Simulation summary

crystal	space group	method	result
orthorhombic CeN8ThZr4	No. 38	r2SCAN	average volume per atom 13.4 Å³ per atom
orthorhombic O3Rb2Sn	No. 63	r2SCAN	modulus of rigidity (G) 18 GPa; E 48 GPa